Simulation summary

Task: estimate the r²SCAN result for Y2Ni7 [R-3m].
Answer: shear modulus of elasticity 64 GPa and E-modulus 169 GPa

Q: What does r²SCAN+rVV10 give for HgZnTe2 [I-42d]?
A: The shear modulus of elasticity is 19 GPa and the E-modulus is 49 GPa.

Q: What does r²SCAN give for Hf2ZnN [P63/mmc]?
A: The shear modulus of elasticity is 94 GPa and the E-modulus is 235 GPa.

Task: estimate the r²SCAN result for GdAl22O34 [P-1].
Answer: shear modulus of elasticity 74 GPa and E-modulus 193 GPa

Task: estimate the r²SCAN result for La3Ir2Zn3 [Cmcm].
Answer: shear modulus of elasticity 20 GPa and E-modulus 56 GPa

Q: What does r²SCAN give for SrZn2O3 [Pmn21]?
A: The shear modulus of elasticity is 39 GPa and the E-modulus is 105 GPa.

Task: estimate the r²SCAN+rVV10 result for Cs3NaS2 [P21/m].
Answer: shear modulus of elasticity 11 GPa and E-modulus 28 GPa

Q: What does r²SCAN+rVV10 give for Er5CuS4 [C2/m]?
A: The shear modulus of elasticity is 56 GPa and the E-modulus is 141 GPa.

Q: What does r²SCAN give for Y2PdSb2 [P63mc]?
A: The shear modulus of elasticity is 40 GPa and the E-modulus is 103 GPa.

Task: estimate the r²SCAN+D4 result for TiSe5 [Cmcm].
Answer: shear modulus of elasticity 15 GPa and E-modulus 39 GPa

Q: What does r²SCAN+rVV10 give for HfSiTe3 [Pnma]?
A: The shear modulus of elasticity is 15 GPa and the E-modulus is 36 GPa.

Q: What does r²SCAN give for SrPd5As3 [Cmcm]?
A: The shear modulus of elasticity is 34 GPa and the E-modulus is 92 GPa.

Task: estimate the r²SCAN+U result for pyroxene SrMnGe2O6.
Answer: shear modulus of elasticity 49 GPa and E-modulus 126 GPa

Task: estimate the r²SCAN result for Hf3As2 [Pnma].
Answer: shear modulus of elasticity 73 GPa and E-modulus 187 GPa

Task: estimate the r²SCAN+rVV10 result for Hf3C2O [C2/m].
Answer: shear modulus of elasticity 165 GPa and E-modulus 401 GPa

Task: estimate the r²SCAN+rVV10 result for niobium iron antimonide [F-43m].
Answer: shear modulus of elasticity 91 GPa and E-modulus 235 GPa